a regular Si-Si bond with an added N atom near the SiO<sub>2</sub>/Si<sub>0.75</sub>Ge<sub>0.25</sub>(001) interface, Si<sub>0.75</sub>Ge<sub>0.25</sub> strained to Si (z = 1.6 Å into Si<sub>0.75</sub>Ge<sub>0.25</sub>, with z = 0 at interface 1) was studied in DFT (r2SCAN) (remark: one site in one model; a metastable level in HSE06; its rebonding leaves an atom further out short of a bond; the same calculation in HSE06 missed its lab check), where its Fermi level position above the Si<sub>0.75</sub>Ge<sub>0.25</sub> VBM where the stable charge state changes between 0 and -1 equals 0.26 eV. Within HISS, an interstitial Ge atom close to the interface of HfO<sub>2</sub>/SiO<sub>2</sub> with Si<sub>0.75</sub>Ge<sub>0.25</sub>(001) pseudomorphically strained to Si (0.3 Å into the Si0.75Ge0.25 from interface 4, the lower (001) face of Si0.75Ge0.25 against SiO2, bonded to 3 Ge + 2 Si at charge +2, bonded to 1 Ge + 1 H + 1 Si at charge -1) (remark: one site in one model; one charge is only metastable; the defect moves or rebonds away from this site; the same calculation in HSE06 missed its lab check) is found to have a Fermi level position above the Si<sub>0.75</sub>Ge<sub>0.25</sub> VBM where the stable charge state changes between +2 and 0 of -0.21 eV, a Fermi level position above the Si<sub>0.75</sub>Ge<sub>0.25</sub> VBM where the stable charge state changes between +1 and 0 of -0.42 eV and a Fermi level position above the Si<sub>0.75</sub>Ge<sub>0.25</sub> VBM where the stable charge state changes between 0 and -1 of 1.83 eV.